We ran r²SCAN on LaNiSb2 in P4/nmm and found that its volume is 24.7 Å³/atom.

When Ti2Si in Immm is calculated with GGA-PBEsol, the volume is 15.0 Å³/atom.

We ran GGA-PBEsol on ordered Hg0.2Mg0.8S in I-4m2 and found that its elastic Debye temperature is 270.7 K.

When Ba4SbICl4 in Cm (+1.5% axial strain in the [010] direction) is calculated with GGA-PBEsol (remark: without LO-TO splitting), the top optical phonon is 186 cm-1.

When La2NiAs2 in I4/mmm is calculated with HSE12, the computed band gap is 0.00 eV.

We ran PET-MAD-S 1.6 (machine-learned potential) on Mg2Be3S4Se in Imm2 and found that its energy of formation is -1.28 eV/atom.

When CaMgSn2O6 in Imm2 is calculated with r²SCAN, the lattice constant a is 5.653 Å, the lattice constant b is 7.817 Å, the lattice constant c is 5.399 Å, the density is 5.537 g/cm³ and the mean distance to the nearest neighbour is 2.071 Å.

When NaBaSF in P4/nmm is calculated with GGA-PBEsol, the energy of formation is -2.38 eV/atom.

When ordered Ge0.625Sn0.375 in R3m is calculated with r²SCAN, the computed band gap is 0.00 eV.

We ran r2SCAN+D3(BJ) on Hf3Se4Te2 in C2/m (-3% biaxial strain parallel to (100)) and found that its lowest optical phonon at the zone centre (negative if imaginary) is 52.32 cm⁻¹.

We ran HSE06 on Ni2PtAl3 in Cmmm (using the Ni2CuAl3 cell parameters) and found that its lowest optical phonon at the zone centre (negative if imaginary) is 89.30 cm⁻¹.

When GaAl2P2Sb in I-4m2 is calculated with r²SCAN, the mean electron mass is 0.35 m_e.

We ran HSE06 on D022 TaPd3 in I4/mmm and found that its density of states within about 0.2 eV of the Fermi level is 0.269 states/eV per atom and its mean Fermi velocity is 6.895 10⁵ m/s.

We ran SCAN+rVV10 on HfZr2S2Se2Te2 in Cm and found that its density of states within about 0.4 eV of the Fermi level is 0.176 states/eV per atom and its energy of mixing from Hf3S2Se2Te2 and Zr3S2Se2Te2 in the C2/m structure is -3.726 meV/atom.

When SnBi2Se2Te2 in R3m (+0.8% biaxial strain parallel to (0001)) is calculated with vdW-DF-cx, the volume is 31.7 Å³/atom.

When AcSBr in P4/nmm is calculated with r2SCAN-L, the computed band gap is 3.41 eV.